DFT results

Compound, Symmetry, Case, Method, Remark, Result
wurtzite BeO, P63mc, "Ti migration by the interstitial mechanism, path: the lowest for long-range travel within one plane, charge +2", DFT (PBEsol), not checked against measurements, "migration energy barrier 1.18 eV; volume of migration, defined as +∂E_m/∂p -0.3 Å^3"
NiSi2, "Fm-3m, No. 225", "iridium diffusion via vacancies, on the Ni sublattice, in a pair with one Ni vacancy", PBEsol on r2SCAN geometries, not checked against measurements; an upper bound; activation energies built on it missed their lab check, "3D migration barrier 4.34 eV; highest transition-state energy among the impurity hops, referenced to the ground-state impurity–vacancy complex 2.71 eV"
Ta4N3, "I4/mmm, No. 139", "interstitial chromium diffusion, vacancy-ordered rock-salt structure", optB86b-vdW on r2SCAN geometries, not checked against measurements; a lower path may be missing, 3D migration barrier 2.46 eV; highest saddle-point energy along the Cr diffusion path relative to bulk Cr 8.16 eV
diffusion of the pair of substitutional Zr and a vacancy on Si sites in bulk C11b WSi2, -, -, DFT (PBEsol), not checked against measurements, activation energy for migration 1.73 eV